Computed values

The bound F–vacancy pair, with the vacancy on the N site, in hexagonal VN (space group P6̄m2) (fluorine with 6 V and 8 N in its coordination shell) was studied in RPBE on rescaled r2SCAN geometries (remark: not checked against measurements), where its ZPE-uncorrected E_bind(F_i–vacancy) with attraction taken as positive equals 5.12 eV and its trapping energy of interstitial fluorine at the vacancy (positive if trapping is favourable, including r2SCAN zero-point energy) equals 5.17 eV.
Within RPBE on rescaled r2SCAN geometries, the bound F–vacancy pair, with the vacancy on the Al site, in hexagonal Ti₂AlN (space group P6₃/mmc) (nearest neighbors of F: 3 Ti) (remark: not checked against measurements) is found to have a ZPE-uncorrected E_bind(F_i–vacancy) with attraction taken as positive of 1.93 eV and a trapping energy of interstitial fluorine at the vacancy (positive if trapping is favourable, including r2SCAN zero-point energy) of 1.91 eV.
Within RPBE on rescaled r2SCAN geometries, the bound F–vacancy pair, with the vacancy on the C site, in cubic VC (space group Fm3̄m) (fluorine with 6 V and 12 C in its coordination shell) (remark: not checked against measurements; run without spin, though r2SCAN would give the crystal moments) is found to have a ZPE-uncorrected E_bind(F_i–vacancy) with attraction taken as positive of 2.25 eV and a trapping energy of interstitial fluorine at the vacancy (positive if trapping is favourable, including r2SCAN zero-point energy) of 2.25 eV.